In3GaBi4 (I-42m), (102) surface / DFT (r2SCAN) (remark: on (102), next to Bi and Ga) / activation barrier Ea for dissociative adsorption of H2(g) calculated with the r2SCAN functional: 1.3 eV / adsorption energy ΔE_ads of H2 dissociated into neighboring fragments, calculated with r2SCAN: 0.61 eV / transition-state energy ETS for dissociative adsorption of H2 (r²SCAN): 1.30 eV